First-principles data

With DFT (LDA), we obtain for a neutral V_Te center in Ag2InGaTe4 [I-42m, #121] (pure-element reservoirs, 32-atom supercell) (remark: doubtful: it includes the strain energy of another functional's geometry) a formation energy of 2.55 eV.

Calculations on a neutral Sc vacancy in SrScPt2In [I-4m2] (25-atom cell, from the pure elements) with optB88-vdW (remark: doubtful: it includes the strain energy of another functional's geometry) yield a formation energy of 1.88 eV.

Calculations on a neutral Sc_La center in La3Y3ScSe8 [R-3m, #166] (pure-element reservoirs, 30-atom supercell) with hybrid DFT (HSE06) (remark: doubtful: it includes the strain energy of another functional's geometry) yield a formation energy of 1.36 eV.

Calculations on a neutral V_Ba center (14-fold site) in Ba4BiTeO [P21/m, #11] (pure-element reservoirs, 28-atom supercell) with rev-vdW-DF2 (remark: doubtful: it includes the strain energy of another functional's geometry) yield a formation energy of 0.13 eV.

With DFT (PBEsol), we obtain for a neutral V_S center (next to 3 Cd and 1 Zn) in CdZn3S3Se [P3m1, #156] (pure-element reservoirs, 32-atom supercell) a formation energy of 2.21 eV.

With PET-OMAD-S (machine-learned potential), we obtain for a neutral V_Sn center (next to 1 As, 2 S and 3 Te) in Sn4AsTe2S [P2/m, #10] (pure-element reservoirs, 32-atom supercell) a formation energy of 0.84 eV.

With DFT (PBEsol), we obtain for a neutral V_Ru center in ScZrRuAg [P4mm, #99] (pure-element reservoirs, 32-atom supercell) a formation energy of 1.95 eV.

Calculations on a neutral V_Au center in Ba5Pd2Au [Fmmm, #69] (pure-element reservoirs, 32-atom supercell) with DFT (PBEsol) (remark: doubtful: it relaxed to a cell whose proportions differ from the given one's by over 8%) yield a formation energy of 1.72 eV.

Calculations on a neutral Yb-on-Cu antisite in Yb3Cu4Si4 [C2/m] (33-atom cell, from the pure elements) with DFT (PBEsol) yield a formation energy of 1.21 eV.

With MACE-MPA-0 (machine-learned potential), we obtain for a neutral V_Mg center in MgCu6Si2 [P4/mmm, #123] (pure-element reservoirs, 36-atom supercell) a formation energy of 1.58 eV.

Calculations on a neutral V_Sc center (9-fold site) in Sc2Zr2BiAs [I4mm, #107] (pure-element reservoirs, 30-atom supercell) with DFT (PBEsol) yield a formation energy of 2.40 eV.

With DFT (LDA), we obtain for a neutral V_Si center (site 3 of 5) in GeSi5 [P63mc, #186] (supercell size: 48 atoms, chemical potential limit: Ge-rich) (remark: doubtful: it includes the strain energy of another functional's geometry) a formation energy of 2.76 eV.

Calculations on a neutral I_i center in InPb2I5 [Fmmm, #69] (pure-element reservoirs, 32-atom supercell) with DFT (LDA) (remark: doubtful: it includes the strain energy of another functional's geometry) yield a formation energy of 0.10 eV.

With rVV10, we obtain for a neutral S vacancy (site 2 of 3) in NbW2S3Te3 [Cm] (27-atom cell, from the pure elements) a formation energy of 3.06 eV.

With DFT (r2SCAN), we obtain for a neutral V_Sb center in LiAcSbH [P3m1, #156] (pure-element reservoirs, 32-atom supercell) a formation energy of 4.12 eV.

With DFT (LDA), we obtain for a neutral Sb_i center in Sn4Sb3Te [Cmmm, #65] (pure-element reservoirs, 32-atom supercell) a formation energy of 1.92 eV.